{"compound": "Mg5Si3Sr2", "space_group": "#99", "method": "DFT-PBEsol", "DOS within ~0.2 eV of E_F [states/eV per atom]": 0.287}
{"compound": "CuInPdTi", "space_group": "#216", "method": "DFT-HSE06", "DOS within ~0.2 eV of E_F [states/eV per atom]": 0.330, "average Fermi velocity [10⁵ m/s]": 4.525}
{"compound": "Hg2SnS2Te", "space_group": "I4/mmm", "system": "at 3 GPa", "method": "DFT-HSE06", "DOS within ~0.2 eV of E_F [states/eV per atom]": 0.210}
{"compound": "C2N2Nb3Ta", "space_group": "#156", "method": "GAM", "DOS within ~0.2 eV of E_F [states/eV per atom]": 0.544}
{"compound": "Ba2GeSnZn2", "space_group": "#187", "system": "+3% uniaxial deformation along [0001]", "method": "DFT-HSE06", "DOS within ~0.2 eV of E_F [states/eV per atom]": 0.205}
{"compound": "MnNi4Pt3", "space_group": "#123", "method": "DFT-HSE06", "remark": "not the ground state", "DOS within ~0.2 eV of E_F [states/eV per atom]": 0.370, "spin polarization near the Fermi level [%]": -41.65, "maximum local spin moment [μB]": 3.920}
{"compound": "HfMoS6Ta", "space_group": "#146", "method": "DFT-PBEsol", "DOS within ~0.2 eV of E_F [states/eV per atom]": 0.833, "maximum local spin moment [μB]": 0.000}
{"compound": "Co3FePt", "space_group": "#11", "system": "biaxially strained by -1.5% in the (001) plane", "method": "DFT-HSE06", "DOS within ~0.2 eV of E_F [states/eV per atom]": 0.301, "spin polarization near the Fermi level [%]": -40.89, "maximum local spin moment [μB]": 3.348}
{"compound": "AmO2", "space_group": "Fm-3m", "system": "+0.75% biaxial strain in the (001) plane", "method": "DFT-r2SCAN", "remark": "doubtful", "DOS within ~0.2 eV of E_F [states/eV per atom]": 0.720, "average Fermi velocity [10⁵ m/s]": 2.420, "spin polarization near the Fermi level [%]": 100}
{"compound": "MgCu4Sn-type MgNi4Y", "system": "-1% uniaxial deformation along [110]", "method": "DFT-r2SCAN", "DOS within ~0.2 eV of E_F [states/eV per atom]": 0.756, "energy relative to the unstrained structure [meV per atom]": 0.746, "uniaxial stress σ (positive in tension) [GPa]": -1.682}
{"compound": "HgInAs", "space_group": "C2/m", "system": "+2.4% uniaxial strain along [001], other dimensions held", "method": "MGGAC", "DOS within ~0.2 eV of E_F [states/eV per atom]": 0.319}
{"compound": "WZnAl2", "space_group": "I-4m2", "method": "vdW-DF-cx", "DOS within ~0.2 eV of E_F [states/eV per atom]": 0.133, "E − E(I4/mmm) [meV per atom]": 34.03}
{"compound": "Cu3Mo4", "space_group": "#69", "system": "+3.6% uniaxial deformation along [001]", "method": "DFT-HSE06", "DOS within ~0.2 eV of E_F [states/eV per atom]": 0.588}
{"compound": "tetragonal rutile O2V", "system": "+1.2% uniaxial deformation along [110]", "method": "vdW-DF-cx", "DOS within ~0.2 eV of E_F [states/eV per atom]": 0.511, "spin polarization near the Fermi level [%]": 92.39, "maximum local spin moment [μB]": 1.028}
{"compound": "Ta3W3Ti2", "space_group": "Immm", "system": "at 16 GPa", "method": "DFT-PBEsol", "DOS within ~0.2 eV of E_F [states/eV per atom]": 1.014}
{"compound": "Hf3SSe3Te2", "space_group": "#8", "method": "mBEEF", "DOS within ~0.2 eV of E_F [states/eV per atom]": 0.071}
{"compound": "Ga5MgPt4", "space_group": "#8", "system": "+2% uniaxial deformation along [001]", "method": "DFT-r2SCAN", "DOS within ~0.2 eV of E_F [states/eV per atom]": 0.245, "energy relative to the unstrained structure [meV per atom]": 2.502, "uniaxial stress σ (positive in tension) [GPa]": 2.409}
{"compound": "LaMn2Sn2", "space_group": "#139", "method": "DFT-r2SCAN", "DOS within ~0.2 eV of E_F [states/eV per atom]": 0.592, "maximum local spin moment [μB]": 3.978}
{"compound": "HfNaTe4Ti", "space_group": "#8", "method": "DFT (LDA)", "DOS within ~0.2 eV of E_F [states/eV per atom]": 0.691}
{"compound": "Cu2IrNi2", "space_group": "#44", "method": "DFT-PBEsol", "DOS within ~0.2 eV of E_F [states/eV per atom]": 1.334, "spin polarization near the Fermi level [%]": -8.55, "maximum local spin moment [μB]": 0.186}
{"compound": "Au3Ti", "space_group": "#59", "method": "DFT-PBEsol", "DOS within ~0.2 eV of E_F [states/eV per atom]": 0.647}
{"compound": "AlGa2N2P", "space_group": "#156", "method": "rMS-RPBEl", "DOS within ~0.2 eV of E_F [states/eV per atom]": 0.066}
{"compound": "A15 IrTi3", "system": "+2% uniaxial deformation along [001]", "method": "DFT (LDA)", "DOS within ~0.2 eV of E_F [states/eV per atom]": 1.333, "energy relative to the unstrained structure [meV per atom]": 0.989, "uniaxial stress σ (positive in tension) [GPa]": 1.450}
{"compound": "MoN2Ti", "space_group": "#194", "method": "WC", "DOS within ~0.2 eV of E_F [states/eV per atom]": 0.433}
{"compound": "CoTi2Zn", "space_group": "#123", "method": "rMS-RPBEl", "DOS within ~0.2 eV of E_F [states/eV per atom]": 0.901, "average Fermi velocity [10⁵ m/s]": 2.574}
{"compound": "BSiTi3", "space_group": "#63", "system": "at a pressure of 4 GPa", "method": "DFT-HSE06", "DOS within ~0.2 eV of E_F [states/eV per atom]": 0.471}
{"compound": "NiAgIr6", "space_group": "P4/mmm", "method": "optB88-vdW", "DOS within ~0.2 eV of E_F [states/eV per atom]": 1.595, "spin polarization near the Fermi level [%]": -16.31, "maximum local spin moment [μB]": 0.729}
{"compound": "hexagonal WC", "space_group": "P-6m2", "system": "+1.2% uniaxial strain along [1-100]", "method": "DFT (LDA)", "DOS within ~0.2 eV of E_F [states/eV per atom]": 0.152, "average Fermi velocity [10⁵ m/s]": 5.446, "energy relative to the unstrained structure [meV per atom]": 2.746, "uniaxial stress σ (positive in tension) [GPa]": 7.417}
{"compound": "Al5N3PAs", "space_group": "R3m", "system": "at 15 GPa", "method": "DFT-r2SCAN", "DOS within ~0.2 eV of E_F [states/eV per atom]": 0.125}
{"compound": "CoFe4Ga5", "space_group": "#123", "system": "biaxially strained by -1% in the (001) plane", "method": "BEEF-vdW", "DOS within ~0.2 eV of E_F [states/eV per atom]": 0.982, "spin polarization near the Fermi level [%]": -68.90, "maximum local spin moment [μB]": 0.732}
{"compound": "YTi2N3", "space_group": "I4/mmm", "system": "on the lattice of YZr2N3", "method": "OFR2", "DOS within ~0.2 eV of E_F [states/eV per atom]": 0.459}
{"compound": "NbSe2Te2Zr", "space_group": "#8", "method": "r2SCAN+D3(BJ)", "DOS within ~0.2 eV of E_F [states/eV per atom]": 0.523}